Simulation summary

1. ZnInGaO4 (R3m), Ca on In's site, ordered model, charge -1: DFT-HSE06 on-site force constant of Ca (softest direction) 6.1 eV/Å², on-site force constant of Ca (intermediate direction) 12.9 eV/Å², on-site force constant of Ca (stiffest direction) 12.9 eV/Å²